crystal & space group & theory & remark & ΔHf [eV atom⁻¹] \\
\hline
monoclinic TiNb₅N₃ (titanium niobium nitride) & Cm & optB88-vdW & doubtful: it includes the strain energy of another functional's geometry & -1.17 \\
hexagonal Sc-Zr-Zn-Ga compound ScZrZn₄Ga₂ & P6̄m2 & r2SCAN+SOC & - & -0.27 \\
Sn3Ge2Si & I-4m2 & HSE06 & - & 0.07 \\
LaRu & Pm-3m & r2SCAN & - & -0.05 \\